Simulation summary

According to r²SCAN on r²SCAN+rVV10 geometries, polar orthorhombic Pca2₁ HfO2 with an O vacancy at the 180° domain wall on (010) (with the tetragonal pattern kept and the polar layers in register, at +1% biaxial strain across the polar axis, charge +2, defect at (0.25, 0.75, 0.25) of the non-polar parent's cell, 3-fold O site, one defect per 53 Å² of wall) (remark: not checked against measurements; the wall slides freely from some places; the wall is held partway through a step, so it depends on the defects' spacing; uncorrected for its images' field, which can attract the wall) has a binding energy of the defect to the domain wall, positive for attraction of 0.512 eV. At the optB86b-vdW level, a van der Waals heterostructure of monolayer PtSe2 on polar monolayer Ga2Se3 (α-In2Se3 structure) (1×1 on 1×1 cells, the polar layer strained to fit, the polar layer's dipole away from PtSe2, which lies on its sixfold side) (remark: not checked against measurements; sensitive to the choice of valence shells) shows an interlayer binding energy per unit area of 22.76 meV/Å² and an interlayer spacing d (between the facing atomic planes) of 2.900 angstrom. According to RPBE//r²SCAN+rVV10, bare ZrN(100) following fluorine adsorption, 19.1 × 10¹⁴ cm⁻² F added (0.84 nm² cell) (remark: a rebuilt layer, which a real surface needn't reach; the slab may be too thin) has a work function (WF) of 6.38 eV and a ΔWF vs. unmodified surface of 4.25 eV. According to r²SCAN ΔSCF on r²SCAN+rVV10 geometries, a Mn atom (in HMnO; bonded to O, and to 2 O of the surface) of the adsorbed product of the step O-Mn(EtCp)* + H2O → O-Mn(OH)* + EtCpH (earlier: Mn(EtCp)2 binds at O-H and loses EtCp as EtCpH) on hydroxylated α-cristobalite SiO2(101) (single silanols, 4.9 OH/nm²) (coverage 0.61 per nm²) (remark: its lab check passed, but had no case like this; its calibration, in a metal, may not carry over; the product may have lower forms; less sure, as electrons probably drifted into a level that the hole pulls down; about the mean of a spin-split line; less sure for a transition metal in a compound) has an E_B(Mn 2p3/2) (adsorbate-free surface E_vac = 0, calibrated to one experimental line) of 647.93 eV. According to r²SCAN+rVV10, the etch step (*Ge)(*Si)(*SiF)GeF + H(g) → (*Ge)(*SiF)GeHF + *Si• (H• breaking the Ge-Si back bond, from the Ge side) on Si0.5Ge0.5(100)-(2×1):F (one F per dimer atom) (at a site with one Ge that starts bonded to F at 1.75, Si at 2.40, Si at 2.47 and Ge at 2.44 Å, whose 2.40 Å bond breaks, 1.22 nm² cell) (remark: one random arrangement of the alloy) has a newly formed Ge–H bond distance in the product state of 1.54 angstrom. According to G0W0@ωB97X-D3(BJ)//ωB97X-D3(BJ), gaseous Si(CF3)Cl3 (name: trichloro(trifluoromethyl)silane) (remark: not checked against measurements) has a negative of the energy of occupied level 11 relative to vacuum, counted from the highest, degenerate levels grouped of 20.4 eV, a negative of the energy of occupied level 12 relative to vacuum, counted from the highest, degenerate levels grouped of 20.5 eV, a negative of the energy of occupied level 13 relative to vacuum, counted from the highest, degenerate levels grouped of 23.8 eV, a negative of the energy of occupied level 14 relative to vacuum, counted from the highest, degenerate levels grouped of 26.1 eV, a negative of the energy of occupied level 15 relative to vacuum, counted from the highest, degenerate levels grouped of 27.1 eV and a negative of the energy of occupied level 16 relative to vacuum, counted from the highest, degenerate levels grouped of 38.4 eV. At the rev-vdW-DF2 level, subsurface interstitial N under the Ru(10-10) surface (the most weakly bound atom of an adsorbed layer of 10.1 N atoms/nm² (7 per cell), with the others left on the surface, most stable site up to 2.15 Å deep) (remark: metastable, as a structure with another adatom moved lies lower) shows a maximum displacement of a substrate atom due to all N atoms in the supercell of 0.89 angstrom and a lattice distortion energy of the host per cell, induced by all N atoms together of 3.09 eV. According to HSE06 on r²SCAN geometries, an O atom (bonded to 2 In and 2 Zn; 3.89 Å from the defect) at an O vacancy (charge 0; the missing O was bonded to 3 In and 1 Zn; nearest metals In at 1.6 Å, In at 2.1 Å, In at 2.4 Å, Zn at 2.7 Å and In at 3.7 Å) in amorphous oxide of In and Zn in the atomic ratio 2:1 (remark: such values missed their lab check; a learned potential made the glass; it may ionize in a larger cell) has a ¹⁷O NMR quadrupolar coupling parameter C_Q of -1.10 MHz.